Task: estimate the GGA-PBEsol result for N substituting for O in Ag2NiO2 [R-3m] (12.5% N) (remark: doubtful).
Answer: total spin magnetic moment of the cell 1.061 μB

Q: What does MS0 give for MoGe₅N₈ [Pm] (middle pair) (remark: doubtful: the moment doesn't fit the electron count, so bands are partly filled on this k-mesh)?
A: The total spin magnetic moment of the cell is 3.778 μB and the largest local spin magnetic moment μ_spin is 2.089 μB.

Task: estimate the r²SCAN result for Ge substituting for Sb in K3Ag3Sb2 [R-3m] (1 in 8).
Answer: total spin magnetic moment of the cell 1 μB and largest local spin magnetic moment μ_spin 0.253 μB

Task: estimate the DFT-LDA result for a substitutional Cd impurity at the Si site in thortveitite-type Y₂Si₂O₇ (1 in 6).
Answer: total spin magnetic moment of the cell 2 μB and largest local spin magnetic moment μ_spin 0.535 μB

Task: estimate the r²SCAN result for a substitutional Fe impurity at the W site in tetragonal WO₃ [P4/nmm] (25% Fe).
Answer: total spin magnetic moment of the cell 4 μB and largest local spin magnetic moment μ_spin 1.967 μB

Q: What does MS1 give for a substitutional Ru impurity at the Mg site in antifluorite Mg₂Ge (1 in 32) (remark: doubtful)?
A: The total spin magnetic moment of the cell is 2 μB and the largest local spin magnetic moment μ_spin is 1.328 μB.

Q: What does HLE17 give for a substitutional As impurity at the Mg site in Al₂MgO₄ [I4₁/amd] (1 in 4)?
A: The total spin magnetic moment of the cell is 1.002 μB and the largest local spin magnetic moment μ_spin is 0.470 μB.

Q: What does r²SCAN+rVV10 give for a substitutional Co impurity at the Ge site in spinel Ni₂GeO₄ (1 in 8) (remark: doubtful: the run may have ended in a false, metastable or unconverged electronic or spin state)?
A: The total spin magnetic moment of the cell is 33 μB and the largest local spin magnetic moment μ_spin is 2.143 μB.

Task: estimate the r²SCAN result for a substitutional Hf impurity at the La site (site 2 of 2) in W₂La₂O₉ [P1̄] (1 in 4).
Answer: total spin magnetic moment of the cell 1 μB

Q: What does GGA-PBEsol give for a substitutional Al impurity at the Sn site in SnFrBr₃ [Pm3̄m] (25% Al) (remark: doubtful)?
A: The total spin magnetic moment of the cell is 0.407 μB and the largest local spin magnetic moment μ_spin is 0.110 μB.

Task: estimate the WC result for a substitutional Si impurity at the N site (site 1 of 4) in Ti₅HfN₄O₆ [Cm] (1 in 12).
Answer: total spin magnetic moment of the cell 1 μB and largest local spin magnetic moment μ_spin 0.436 μB

Q: What does r²SCAN give for a neutral Li vacancy defect in Ti₂ScLiO₆ [Pmc2₁] (40-atom cell)?
A: The total spin magnetic moment of the cell is 1 μB and the largest local spin magnetic moment μ_spin is 0.427 μB.